Calculated properties

amorphous InGaZnO4 of low density (5.24 g/cm³), O atom (bonded to 2 In and 1 Ga; 3.08 Å from the defect) at an O vacancy holding two H (charge 0; as two H on metals; the missing O was bonded to 2 In and 1 Ga; nearest metals Ga at 1.8 Å, In at 2.3 Å, In at 2.4 Å, Ga at 3.2 Å and Ga at 3.4 Å)
functional: LAK on r2SCAN geometries
remark: such values missed their lab check; a learned potential made the glass
¹⁷O NMR quadrupolar coupling parameter C_Q: 4.52 MHz